## cubic Cs<sub>2</sub>SrPbF<sub>6</sub> [No. 225]
r2SCAN+rVV10 results
remark: doubtful: it includes the strain energy of another functional's geometry
energy of mixing from CsSrF3 and CsPbF3 in the Pm-3m structure: 2.881 meV/atom